Calculated properties

PET-MAD-S 1.6+D3(BJ) (machine-learned potential) gives an ultrathin sheet of BiCl₃ (+1.6% uniaxial strain in its plane, at right angles to a shortest lattice vector) an energy relative to the unstrained cell of 0.280 meV/atom and a uniaxial stress, positive in tension of 0.121 N/m.